Simulation summary

- Li$_2$CuUSe$_4$ (space group P2/m, #10): HSE06 theoretical least direct gap 0.41 eV
- Ce$_3$Ni$_2$B$_2$N$_3$ (space group I4/mmm, #139): r²SCAN states at the Fermi level per eV per atom of its element (Ce 5d) 0.39, states at the Fermi level per eV per atom of its element (Ce 4f) 0.97, states at the Fermi level per eV per atom of its element (Ni 3d) 0.63, states at the Fermi level per eV per atom of its element (B 2p) 0.20, states at the Fermi level per eV per atom of its element (N 2p) 0.045
- C$_2$H$_{12}$Cl$_4$N$_4$O$_2$OsS$_2$ (space group P$\bar{4}$, #81): r2SCAN+rVV10 nearest neighbours (H–Cl) 2.40 Å
- RbLiRe2O8 (space group C2/m): r²SCAN mean electron effective mass 5.20 electron masses
- Na2BeSi2O6 (space group Fdd2): r²SCAN electrons per atom (filled shells, Si 3p) 0.9, band centre from the valence band top (filled shells, Si 3p) -4.12 eV, electrons per atom (filled shells, O 2p) 5.2, band centre from the valence band top (filled shells, O 2p) -2.32 eV
- ThCr2Si2-type BaPd$_2$As$_2$: r²SCAN resistivity times mean free path along worst axis 17.0 ×10⁻¹⁶ Ω m²
- VMn$_5$Si$_2$ (space group R$\bar{3}$m, #166): r²SCAN formation energy -0.32 eV per atom
- SrPd$_2$GeSb (space group P4/nmm, #129): r²SCAN interband ε2 (3 eV) 3.8, interband ε2 (5 eV) 7.2
- LaMgPd$_4$Al$_2$ (space group R$\bar{3}$m, #166): r²SCAN electrons per atom (filled shells, La 5d) 2.0, band centre from the Fermi level (filled shells, La 5d) -2.07 eV, electrons per atom (filled shells, La 4f) 0.2, band centre from the Fermi level (filled shells, La 4f) -1.97 eV, electrons per atom (filled shells, Pd 4d) 9.4, band centre from the Fermi level (filled shells, Pd 4d) -3.59 eV
- UOIBr2 (space group C2/m): r2SCAN+rVV10 electrons per atom (filled shells, I 5p) 5.0, band centre from the valence band top (filled shells, I 5p) -1.26 eV, electrons per atom (filled shells, Br 4p) 5.1, band centre from the valence band top (filled shells, Br 4p) -2.30 eV
- Hf$_3$CuZn$_2$ (space group P4/mmm, #123): r²SCAN permittivity at 633 nm (ε1) 3.6, permittivity at 633 nm (ε2) 24
- Ta$_3$SnC$_2$ (space group P6$_3$/mmc, #194): r²SCAN permittivity at 633 nm (ε1) -5.8, permittivity at 633 nm (ε2) 24
- Fe4NiGe2 (space group R-3m): r²SCAN log moment slope with log volume 0.53, hydrostatic bulk modulus 151 GPa
- IrPd5 (space group P-6m2): r²SCAN permittivity at 633 nm (ε1) -14, permittivity at 633 nm (ε2) 22
- C$_8$H$_6$Br$_2$O (space group P2$_1$2$_1$2$_1$, #19): r2SCAN+rVV10 shifted to the HSE06 gap onset of direct absorption at 1 per μm 4.12 eV, theoretical onset above band gap 0.00 eV, onset of direct absorption at 10 per μm 4.13 eV, direct absorption at 589 nm 0.00 per μm, efficiency of an ideal solar cell 0.5 μm thick by direct absorption 0.0 %
- Fr$_2$TeBr$_4$Cl$_2$ (space group I4/mmm, #139): r2SCAN+rVV10 nearest neighbours (Te–Cl) 2.56 Å, nearest neighbours (Te–Br) 2.72 Å, nearest neighbours (Fr–Cl) 3.82 Å
- BaPdSi$_2$ (space group Pmmn, #59): r²SCAN electrons per atom (filled shells, Ba 5p) 6.0, band centre from the Fermi level (filled shells, Ba 5p) -13.60 eV, electrons per atom (filled shells, Pd 4d) 9.3, band centre from the Fermi level (filled shells, Pd 4d) -4.13 eV, electrons per atom (filled shells, Si 3p) 3.1, band centre from the Fermi level (filled shells, Si 3p) -3.13 eV
- C$_{18}$H$_{15}$CrNO$_3$ (space group P$\bar{1}$, #2): r2SCAN+rVV10 mean electron effective mass 7.10 electron masses
- SrCaPtAu (space group Amm2): r²SCAN theoretical band gap 0.00 eV
- La$_4$RuSn$_8$ (space group Pmm2, #25), Mössbauer hyperfine parameters of 99Ru: r²SCAN isomer shift against Ru metal (Ru) -0.48 mm/s, quadrupole coupling (Ru) -0.23 mm/s, field gradient Vzz (Ru) -2.94 ×10²¹ V/m², field gradient's asymmetry (Ru) 0.22
- MnCoSi (space group P$\bar{6}$2m, #189): r²SCAN formation energy -0.44 eV per atom
- Sc3Mg3PtAu2 (space group P-62m): r²SCAN theoretical band gap 0.00 eV
- BaAuSe$_3$ (space group P2$_1$/m, #11): r2SCAN+rVV10 interband ε2 (0.5 eV) 2.2, interband ε2 (0.75 eV) 1.1, interband ε2 (1 eV) 1.8, interband ε2 (1.25 eV) 3.1, interband ε2 (1.5 eV) 3.2, interband ε2 (2 eV) 3.6
- PtAg (space group P-6m2): r²SCAN plasma frequency 7.25 eV, rms Fermi velocity 9.12 ×10⁵ m/s, resistivity times mean free path 8.61 ×10⁻¹⁶ Ω m², lowest plasma frequency 5.78 eV, highest plasma frequency 7.88 eV, resistivity times mean free path along best axis 7.27 ×10⁻¹⁶ Ω m²
- Ni(CH$_3$O$_2$N$_2$)$_2$·2H$_2$O (space group C2/c, #15): r2SCAN+U+rVV10 electron density of states mass 12 m_e, effective density of conduction states at 300 K 1e+21 per cm³, distance to the next conduction band of its spin 0.08 eV, hole density of states mass 17 m_e, effective density of valence states at 300 K 1.8e+21 per cm³, distance to the next valence band of its spin 0.27 eV
- Ba$_4$Ga$_2$Te$_2$S$_5$ (space group P4/mbm, #127): r2SCAN+rVV10 elastic constant (C11) 68.4 GPa, elastic constant (C12) 27.4 GPa, elastic constant (C13) 26.1 GPa, elastic constant (C33) 87.2 GPa, elastic constant (C44) 26.8 GPa, elastic constant (C66) 27.8 GPa
- Ta$_2$Pd$_3$S$_8$ (space group Pbam, #55): r²SCAN mean Bader basin volume (Pd) 16.5 Å³, mean Bader basin volume (Ta) 11.7 Å³, mean Bader basin volume (S) 24.7 Å³
- RbRuS$_2$ (space group C2/c, #15): r2SCAN+rVV10 volume 25.6 Å³ per atom
- TlCeP$_2$S$_7$ (space group P2$_1$/c, #14): HSE06 theoretical least direct gap 3.34 eV
- Ba$_2$CdS$_2$I$_2$ (space group I4/mmm, #139): HSE06 theoretical least direct gap 2.76 eV, theoretical band gap with spin-orbit coupling 0.96 eV, theoretical least direct gap with spin-orbit coupling 2.69 eV
- C$_9$H$_{14}$N$_2$O$_2$S$_2$ (space group P$\bar{1}$, #2): r2SCAN+rVV10 bulk over shear modulus 2.97, longitudinal sound speed 3.37 km/s, transverse sound speed 1.63 km/s, mean sound speed 1.83 km/s, Debye temperature 256 K, minimum lattice thermal conductivity 0.82 W/(m K)
- TiCrB (space group C2/m): r²SCAN electrons per atom (filled shells, Ti 3d) 2.8, band centre from the Fermi level (filled shells, Ti 3d) -1.69 eV, electrons per atom (filled shells, Cr 3d) 5.1, band centre from the Fermi level (filled shells, Cr 3d) -1.81 eV, electrons per atom (filled shells, B 2p) 2.7, band centre from the Fermi level (filled shells, B 2p) -3.26 eV